Computed values

formula	case	theory	remark	nuclear quadrupole coupling constant C_Q of ¹⁷O [MHz]
amorphous InGaZnO4	O atom (bonded to 2 Ga and 1 Zn; 2.57 Å from the defect) at interstitial H (charge -1; as a hydroxyl; nearest metals Zn at 2.3 Å, Zn at 2.5 Å, Ga at 2.6 Å, Zn at 2.6 Å and Ga at 2.7 Å)	LAK on r2SCAN geometries	such values missed their lab check; a learned potential made the glass; metals trap two of the electrons, and in HSE06 such forms are almost never as stable as charge +1	4.67
a-In–Ga–Zn–O with cation ratio In:Ga:Zn = 4:2:3	O atom (bonded to 1 In, 1 Ga and 2 Zn at 1.88 to 2.18 Å), defect-free, quenched sample 5	LAK on r2SCAN geometries	such values missed their lab check; a learned potential made the glass	-2.74
amorphous In-Ga-Zn oxide (In:Ga:Zn = 10:1:1)	O atom (bonded to 3 In and 1 Ga; 2.75 Å from the defect) at an O vacancy holding one H (charge +1; as H on metal; the missing O was bonded to 2 In, 1 Ga and 1 Zn; nearest metals In at 2.1 Å, Zn at 2.2 Å, In at 2.2 Å, Ga at 2.4 Å and In at 3.6 Å)	LAK on r2SCAN geometries	such values missed their lab check; a learned potential made the glass	2.65
a-In–Ga–Zn–O with cation ratio In:Ga:Zn = 2:1:1	O atom (bonded to 3 In and 1 Zn; 3.20 Å from the defect) at interstitial H (charge +1; as a hydroxyl; nearest metals Ga at 2.3 Å, Zn at 2.5 Å, In at 2.7 Å, Ga at 2.7 Å and Zn at 2.8 Å)	LAK on r2SCAN geometries	such values missed their lab check; a learned potential made the glass	2.15
amorphous In-Ga-Zn oxide (In:Ga:Zn = 4:1:1)	O atom (bonded to 3 In and 1 Zn; 2.44 Å from the defect) at an O vacancy (charge +2; the missing O was bonded to 3 In and 1 Zn; nearest metals In at 2.4 Å, In at 2.6 Å, Zn at 2.6 Å, In at 2.7 Å and In at 3.3 Å)	HSE06 on r2SCAN geometries	such values missed their lab check; a learned potential made the glass	2.39